Formula; Symmetry; Case; Method; Remark; Result; experiment
TaNbO5; P2/m; -; HSE06@PBE; -; calculated minimum direct energy gap 4.618 eV; -
MnAuNiIn; F4̄3m, cubic; -; PBEsol; -; magnetic moment 1.00 μB/atom; -
AlTaO₄; P4̄m2, tetragonal; pressure: 16 GPa; r2SCAN; -; calculated band gap E_g 3.58 eV; -
GeSnO₄; F4̄3m, cubic; -; PBE0@PBE; -; calculated band gap E_g 4.73 eV; -
Pd₂CuSn; P3m1, trigonal; pressure: 8 GPa; MACE-MPA-0 (machine-learned potential); -; average volume per atom 16.1 Å³/atom; -
Sc₃LaN; Pm3̄m, cubic; -; LDA; -; "density 5.104 g cm⁻³; average nearest-neighbor distance 2.459 Å; a-axis lattice constant 4.541 Å; La-site bond length averaged over the 12 nearest neighbours 3.211 Å"; -
Pb₂TiNbO₆; P4/mmm, tetragonal; [100], [001] shear strain component = +1.5%; PBEsol; doubtful: the k-mesh, or the interpolation on it, may be too coarse; "energy relative to the unstrained structure 0.418 meV per atom; τ 0.786 GPa"; -
Ge₃Si; P3m1, trigonal; -0.75% equibiaxial strain in (0001); rSCAN; -; "energy relative to the unstrained structure 1.623 meV per atom; mean in-plane stress σ_∥ (positive = tensile) -1.556 GPa"; -
LiCuIBr; P3m1, trigonal; -; r2SCAN; -; "G_VRH 9.45 GPa; aggregate Young's modulus Y (VRH) 25.44 GPa; elastic stiffness constant C11 46.63 GPa; elastic stiffness constant C12 25.47 GPa; elastic stiffness constant C13 16.70 GPa"; -
HfTi₂Ta₃N₆; Pmm2, orthorhombic; -; r2SCAN; -; N(E) within ~0.4 eV of E_F 0.385 states/eV per atom; -
SrCd₂Sb₂; P3̄m1, trigonal; -; SevenNet-0 (machine-learned potential); -; formation energy from the elements -0.52 eV atom⁻¹; -
alpha-Sn; Fd-3m; -; PBEsol; doubtful; density 5.645 g cm⁻³; density = 5.77 g/cm³ (α (gray tin, diamond cubic))
3R-WSe₂; -; -; SCAN; -; calculated minimum direct energy gap 1.664 eV; WSe2 (2H, P63/mmc): smallest direct gap = 1.71 eV (77 K, A exciton transition energy, exciton binding not added)
HfTi₂VO₈; P2, monoclinic; biaxially strained by +1.6% in the (010) plane, cell otherwise fixed; HSE06; -; magnetic moment 0.08 μB/atom; -
AlGa₂Sb₃; Imm2, orthorhombic; pressure: 8 GPa; r2SCAN; -; incompressibility 88 GPa; -
HfZrN₂Cl₂; -; atomically thin sheet; LDA; -; EA 4.69 eV; -
ZnIn5; R32; +0.5% biaxial strain in the (0001) plane; r2SCAN; -; ε_zz (z normal to the (0001) plane) -0.468 %; -
KBaI₃; P4/mbm, tetragonal; -; PET-OMat-S+D3(BJ) (machine-learned potential); -; average volume per atom 53.4 Å³/atom; -
MgGeP₂; I4̄2d, tetragonal; -; PBEsol; -; m_h* (harmonic average over directions) 0.267 mₑ; -
SrYPt₄C₄; F222, orthorhombic; -; PBEsol; -; formation energy from the elements 0.26 eV atom⁻¹; -
Mo₄Te₃; R3̄m, rhombohedral; -; PBE+D3(BJ); -; formation energy from the elements 0.34 eV atom⁻¹; -
PbCdSSe; P6̄m2, hexagonal; pressure: 3 GPa; PBE+D3(BJ); -; relative volume change -9.468 %; -
rocksalt GaN; Fm3̄m, cubic; uniaxial ε_[111] = +1.6%, ε_⊥ = 0; PBE; -; "average nearest-neighbor distance 2.146 Å; shortest N–neighbor distance in the first coordination shell 2.146 Å; maximum distance from N to its first-shell neighbors 2.146 Å"; -
zinc-blende AlAs; F-43m; +1.5% uniaxial strain along [111], other dimensions held; GW (G0W0@PBE); -; calculated band gap E_g 1.99 eV; unstrained AlAs (cubic, F-43m): band gap = 2.16 eV (indirect)